transition-state theory on HSE06-D3(BJ)//r²SCAN+rVV10 (no better than guessing on published processes) run on wurtzite CoO(0001) with 5.7 bridging OH per nm² (a model of cobalt's native oxide) versus amorphous SiO2 with 4.1 OH per nm², initial uptake of tricarbonyl(trimethylenemethane)ruthenium with no inhibitor, precursor at 10 Pa (remark: r2SCAN+rVV10 missed its lab check on sticking probabilities; first steps on ideal surfaces, not a film's selectivity; one patch of a glass that a learned potential made; the limits are for a further step that takes 1 s or no time; the reference surface relaxed to a lower form; the slab has a lower form; this approach missed its lab check on selectivity; uptake on oxidised Co is rough) finished: lower limit of log10 of the uptake rate on oxidised Co over that on SiO2 at 150 °C = -7.4, lower limit of log10 of the uptake rate on oxidised Co over that on SiO2 at 250 °C = -5.3, lower limit of log10 of the uptake rate on oxidised Co over that on SiO2 at 350 °C = -3.7, upper limit of the base-10 logarithm of the uptake rate on oxidised cobalt relative to SiO2 at 150 °C = -2.7, upper limit of the base-10 logarithm of the uptake rate on oxidised cobalt relative to SiO2 at 250 °C = 0.1, upper limit of the base-10 logarithm of the uptake rate on oxidised cobalt relative to SiO2 at 350 °C = 2.3